| Compound | System | Functional | Remark | Result |
|---|---|---|---|---|
| polar orthorhombic (Pca21) Hf0.5Zr0.5O2 with Ca on 3.12% of the cation sites and compensating vacancies on 1.56% of the O sites | (111) film at +3% biaxial strain, one quasi-random Zr16Hf15CaO63 cell | DFT (PBEsol) | not checked against measurements | εr^S (static, mean) 30.1; κ along the surface normal of the film (static, fixed strain) 28.9; ε∞ (mean) 5.24; ε11^S (static, a = long axis) 23.5; static dielectric constant along b at fixed strain 32.5; polar-axis (c) static dielectric constant, strain-clamped 34.4 |
| monoclinic (P21/c) HfO2 with Zr on 75% of the cation sites, with the dopants filling adjacent cation planes in turn, normal to the polar phase's b axis | stress-free, Zr24Hf8O64 cell | DFT (r2SCAN) | - | εr^S (static, mean) 19.5; minimum principal value of the static relative permittivity tensor at fixed strain 16.0; intermediate principal low-frequency dielectric constant at constant strain, ionic plus electronic 20.3; largest eigenvalue of the static dielectric tensor at fixed strain 22.1 |